Simulation summary

Formula  Space group  Case  Functional  Remark  Result
Pca2_1 HfO<sub>2</sub> (111) slab in vacuum (4 cation layers)  -  polar axis [001], coverage of 4 H<sub>2</sub>O per 45 Å² on each face, with 1 H⁺ per 45 Å² shifted from the positive face to the negative face  LDA on r2SCAN+rVV10 geometries  not checked against measurements  E<sub>surf</sub> (mean of both faces, relative to the crystal and free H2O at 0 K) -0.74 J m-2; energy above the monoclinic bulk (space group P21/c), with H<sub>2</sub>O referenced to the free molecule at 0 K -211.8 meV per cation; E(parent bulk) − E(monoclinic P21/c bulk) 48.6 meV per cation; H<sub>2</sub>O adsorption energy per cell relative to the bare film (negative = favorable) -13.319 eV
slab model of the monoclinic Hf<sub>0.5</sub>Zr<sub>0.5</sub>O<sub>2</sub> (111) surface (P21/c, free-standing, 8 cation layers)  -  Hf/Zr/Hf/Zr plane sequence, bare faces  LDA on r2SCAN+rVV10 geometries  not checked against measurements  E<sub>surf</sub> (mean of both faces) 1.58 J m-2; energy difference E − E<sub>m</sub> (m: bulk monoclinic P21/c phase) 302.3 meV per cation; abs. face-to-face vacuum-level offset 0.02 eV
NiAl  Pm-3m  (210) surface, outer planes as cut: Ni/Al/Ni/Al at depths of 0.0/0.6/1.3/1.9 Å  optB88-vdW//rev-vdW-DF2  not checked against measurements  E<sub>surf</sub> (at mid-range chemical potentials) 2.19 J m-2
isolated slab of 6 cation layers cleaved from bulk α-Ga<sub>2</sub>O<sub>3</sub> (corundum, R-3c) along the (10-10) plane  -  pristine surface, indexed using lattice parameters 5.0, 5.0 and 13.4 Å  r2SCAN+rVV10  not checked against measurements  E<sub>surf</sub> (mean of both faces) 2.00 J m-2; energy relative to the bulk β (C2/m) phase 695.8 meV per cation; energy of the crystal that it was cut from relative to the bulk β (C2/m) phase -1.3 meV per cation; abs. face-to-face vacuum-level offset 0.00 eV